First-principles data

gaseous YHEt2⁺, doublet, rearranged, cation of: diethylhydridoyttrium / ωB97X-D3(BJ) / shortest Y–H distance 1.933 Å / shortest Y–C distance 2.226 Å